Simulation summary

DFT-LDA predicts that CTe2 (Pnma) has a calculated lowest direct bandgap of 1.191 eV. HLE17 predicts that In5Al3PSb7 (Pmm2) has a calculated lowest direct bandgap of 0.145 eV. HSE06 hybrid DFT predicts that trigonal Ti₃Si₅C₈ (P3m1, trigonal) has a calculated lowest direct bandgap of 1.427 eV. HSEsol gives In2ZrI6 (P-31m) (at 3 GPa) a calculated lowest direct bandgap of 0.700 eV. HSE06 hybrid DFT gives 36H-silicon carbide (P3m1, trigonal) (under biaxial strain of -2.25% in the (0001) plane, other dimensions fixed) a calculated lowest direct bandgap of 3.927 eV, an elastic strain energy of 21.97 meV atom⁻¹ and a mean in-plane stress σ∥ (positive = tensile) of -15.96 GPa. When unstrained SiC (cubic, F-43m) is measured, the smallest direct gap is 6.0 eV (300 K). HSE06 hybrid DFT gives tetragonal Mg₂AuInS₄ (I4̄2m, tetragonal) a calculated lowest direct bandgap of 2.200 eV and an orientationally averaged effective hole mass (harmonic average) of 0.565 m_0. HSE06+D3 gives rhombohedral BiAsSe₂Te (R3̄m, rhombohedral) (using the BiSbSe₂Te cell parameters) a calculated lowest direct bandgap of 1.009 eV. HSE06 hybrid DFT gives monoclinic In₃GaPAs₃ (Cm, monoclinic) a calculated lowest direct bandgap of 0.672 eV. BEEF-vdW predicts that trigonal Sn₂PtSe₆ (P3̄m1, trigonal) (using the Sn₂PtS₆ cell parameters) has a calculated lowest direct bandgap of 0.820 eV. r2SCAN+D3(BJ) predicts that orthorhombic CBrN (Pmmn, orthorhombic) (+1.6% (010) biaxial strain) has a calculated lowest direct bandgap of 5.487 eV. GW (G0W0@HSE06) predicts that monoclinic Cs₂BaPb₂Te₄ (C2/m, monoclinic) (shear strain of +1.2% between the [001] and [010] directions) has a calculated lowest direct bandgap of 1.705 eV. HSE06 hybrid DFT predicts that orthorhombic RbPbIBr₂ (Cmc2₁, orthorhombic) has a calculated lowest direct bandgap of 3.593 eV.